DFT results

DFT-HSE06 predicts that Ti3InN2 (P63/mmc) has a calculated bandgap energy of 0.00 eV.

MACE-MPA-0 (machine-learned potential) gives VAl2F4 (I4/mmm) a frequency of the lowest Γ-point optical mode (negative values denote imaginary frequencies) of 73.76 cm⁻¹.

MACE-MPA-0 (machine-learned potential) predicts that KRb3Pd2H4 (Amm2) has a Voigt–Reuss–Hill shear modulus of 4.91 GPa, an isotropic Young's modulus in the Voigt–Reuss–Hill (VRH) scheme of 13.46 GPa, a Γ-point frequency of the computational cell's topmost phonon branch of 1688 cm⁻¹, an alloy formation enthalpy from the I4/mmm parent compounds Rb₂PdH₂ and K₂PdH₂ of 2.860 meV/atom, a Poisson's ratio (Voigt–Reuss–Hill average) of 0.371 and a longitudinal wave velocity of the polycrystalline aggregate of 2.567 km/s.

DFT-r2SCAN predicts that the scandium antimonide Sc₃Sb (Pm3̄n, No. 223) has a ρ_calc of 4.675 g/cc, a mean NN distance of 2.919 Å, an a of 5.670 Å and a ⟨dNN⟩ (Sc site, 14-fold coordination) of 3.295 Å.

LAK gives Ga₃AlN₃P (P3m1, No. 156) a density of states within about 0.2 eV of the Fermi energy of 0.037 states/eV per atom.

GFN1-xTB (tight binding) gives W (wolfram) (Pm3̄n, No. 223) (under biaxial strain of +1.5% in the (001) plane) (remark: without LO-TO splitting) an ω_max(Γ) of 384 cm⁻¹.

DFT (LDA) predicts that the calcium magnesium oxide Ca₆Mg₂O (Fm3̄m, No. 225) has a ΔEf of -0.73 eV per atom.

DFT-PBEsol predicts that wurtzite CdTe (P63mc) (+3% biaxial strain in the (11-20) plane) has a frequency of the lowest Γ-point optical mode (negative values denote imaginary frequencies) of 30.16 cm⁻¹.

DFT-r2SCAN predicts that Ag₂CdPbSe₂Te₂ (Fmm2, No. 42) has a ΔEf of -0.27 eV per atom.

BEEF-vdW gives PbZn₃TeSe₃ (Pm, No. 6) an electron effective mass of 0.30 m0.

As measured, unstrained SiC (cubic, F-43m) has a smallest direct gap of 6.0 eV (300 K). WC predicts that SiC (P42/mnm) (+0.8% biaxial strain in the (001) plane) has a calculated minimum direct band gap of 2.935 eV.

DFT-PBEsol predicts that Sr4Ir4TlCdSi2 (I4mm) has an atomic volume of 23.7 Å³/atom.